Calculated properties

Compound	Functional	Calculated band gap [eV]
wolframite-type indium tantalate	GW (G0W0 from HSE06)	5.8